Computed values

| Crystal | Space group | Functional | n-type Fermi surface complexity factor Nv*K* from HSE06 | Effective mass m* of electrons along the axis of smallest mass from the HSE06 hybrid functional [m_e] | HSE06 electron effective mass along the heaviest direction [m_e] | HSE06 minimum direct CB1–CB2 splitting near the CBM [eV] | Assured Nv*K* for electrons (HSE06) | Assured conduction-band density of states effective mass at the HSE06 level [m_e] |
|---|---|---|---|---|---|---|---|---|
| scheelite-type YAsO4 | I41/a | HSE06 | 1 | 0.48 | 0.53 | 1.35 | 1 | 0.48 |
| Mg4ZnO5 | I4/mmm | HSE06 | 1 | 0.35 | 0.45 | 2.39 | 1 | 0.37 |
| BeSi4O9 | C2 | HSE06 | 1 | 0.50 | 0.53 | 1.51 | 1 | 0.51 |